crystal; space group; system; theory; remark; result
Sc5MoN6; C2/m; (010) surface, 14.0 Å film; PBEsol; -; workfunction 2.56 eV
GaAlSe3; -; neutral Al-on-Ga antisite (Al_Ga) in a sheet, relative to the pure elements, supercell of 30 atoms; GAM; doubtful: it includes the strain energy of another functional's geometry; formation enthalpy 0.57 eV
Sc3Co2Pd; P4/mmm, tetragonal; -; PBEsol; -; "DOS within ~0.2 eV of EF 0.579 states/eV per atom; near-EF spin polarization 9.15 %; largest local magnetic moment (spin contribution) 0.403 μB"
Cu2Al (001) surface; I41/amd, tetragonal; 22.2 Å thin film; r2SCAN; -; surface energy σ 1.59 J/m2
YMn2PN (100) surface; Cmcm, orthorhombic; 5.4 Å thin film; PET-OMat-S (machine-learned potential); -; surface energy σ 1.81 J/m2
CoPd2Ni5 (001) surface; Immm, orthorhombic; 15.0 Å thin film; r2SCAN+rVV10; -; "DOS within ~0.2 eV of EF 1.054 states/eV per atom; near-EF spin polarization -73.18 %; largest local magnetic moment (spin contribution) 1.996 μB"
Y2GaTe (001) surface; Cmcm, orthorhombic; 4.1 Å thin film; LDA; -; workfunction 3.21 eV
BaGa3Al; I4mm; (100) surface, 11.4 Å film; rev-vdW-DF2; -; workfunction 3.66 eV
La2FeMoCu2Al10; C2, monoclinic; -; r2SCAN; doubtful; largest local magnetic moment (spin contribution) 1.755 μB
Na4Li4HfSnO8; P-1, triclinic; -; vdW-DF-C09; doubtful: it includes the strain energy of another functional's geometry; ΔH_mix relative to Na2Li2HfO4 (C2/m) and Na2Li2SnO4 (C2/m) 10.14 meV/atom
ordered ZnS0.875Se0.125; P-4m2, tetragonal; Hg-for-Zn substitution (Hg_Zn) (site 3 of 4), 6.25% Hg-doped; GW (G₀W₀@PBE); -; "computed maximum gap around the Fermi energy 2.610 eV; computed HOMO-LUMO gap 2.610 eV"
Ag2HgGeS2Se2; Fmm2; (110) surface, 8.6 Å film; r2SCAN; -; E_vac − E_CBM 5.04 eV